Computed values

According to DFT (r2SCAN), hexagonal CeIrIn [P-62m] has an average net Bader charge per Ce atom of 1.45 e, an average net Bader charge per Ir atom of -1.63 e and an average net Bader charge per In atom of 0.18 e.

According to r2SCAN+rVV10, monoclinic Tl3La2AcSe6 [C2/m] has an average net Bader charge per Tl atom of 0.55 e, an average net Bader charge per La atom of 1.84 e, an average net Bader charge per Ac atom of 1.98 e and an average net Bader charge per Se atom of -1.22 e.

At the DFT (r2SCAN) level, hexagonal IrGa2Al6 [P-62m] shows an average net Bader charge per Ir atom of -4.93 e, an average net Bader charge per Ga atom of -1.87 e and an average net Bader charge per Al atom of 1.45 e.

According to r2SCAN+rVV10, K5NaO2Se [P4/mmm] has an average net Bader charge per K atom of 0.77 e, an average net Bader charge per Na atom of 0.79 e, an average net Bader charge per O atom of -1.55 e and an average net Bader charge per Se atom of -1.52 e.

At the r2SCAN+U level, monoclinic Ba3CoMn2O9 [C2/m] shows an average net Bader charge per Ba atom of 1.62 e, an average net Bader charge per Co atom of 1.60 e, an average net Bader charge per Mn atom of 1.97 e and an average net Bader charge per O atom of -1.16 e.

According to DFT (r2SCAN), orthorhombic PdPt2Cu [Imma] has an average net Bader charge per Pd atom of 0.05 e, an average net Bader charge per Pt atom of -0.22 e and an average net Bader charge per Cu atom of 0.40 e.

According to DFT (r2SCAN), cubic HfTaFeCo [F-43m] has an average net Bader charge per Hf atom of 1.42 e, an average net Bader charge per Ta atom of 0.72 e, an average net Bader charge per Fe atom of -1.08 e and an average net Bader charge per Co atom of -1.06 e.

According to DFT (r2SCAN), Cs2PtH4F10 [P21/c] has an average net Bader charge per Cs atom of 0.96 e, an average net Bader charge per Pt atom of 2.02 e, an average net Bader charge per H atom of 0.75 e and an average net Bader charge per F atom of -0.69 e.

At the DFT (r2SCAN) level, tetragonal Ta4CoP [I422] shows an average net Bader charge per Ta atom of 0.72 e, an average net Bader charge per Co atom of -1.19 e and an average net Bader charge per P atom of -1.70 e.

According to DFT (r2SCAN), tetragonal LaY3Ag4 [P4/mmm] has an average net Bader charge per La atom of 1.31 e, an average net Bader charge per Y atom of 1.58 e and an average net Bader charge per Ag atom of -1.51 e.

At the r2SCAN+rVV10 level, orthorhombic CuPd2F11 [Ibam] shows an average net Bader charge per Cu atom of 1.47 e, an average net Bader charge per Pd atom of 1.97 e and an average net Bader charge per F atom of -0.49 e.

According to DFT (r2SCAN), tetragonal Y4Fe3In16 [P4/mmm] has an average net Bader charge per Y atom of 1.51 e, an average net Bader charge per Fe atom of -0.10 e and an average net Bader charge per In atom of -0.36 e.